Compound  Symmetry  System  Functional  Calculated VBM–CBM gap [eV]
YCu2ScO4  P-3m1  -  HSE  3.74
KHBrI  P1  -  r²SCAN  4.43
Al5P4As  I-4m2  at 4 GPa  HSE  2.12
Zn2GeSiN4  I-4  -  r2SCAN+D3(BJ)-ATM  3.06